Calculated properties

[r2SCAN on HSE06 geometries] zinc monoxide, magnesium dopant on a zinc site paired with a silver dopant on a zinc site, charge +1, spin 1, about C1 symmetry, nucleus: Zn with 4 O at 1.95 to 2.02 Å, 3.41 Å from the atom with the most spin (remark: the isotropic part lacks core polarization): ⁶⁷Zn Fermi contact parameter a = -5.64 MHz, ⁶⁷Zn anisotropic hyperfine constant b (A∥ = a + 2b) = -0.74 MHz